According to HSE, NaS$_2$Tb (space group #166) has a net moment of 1.50 μB/atom.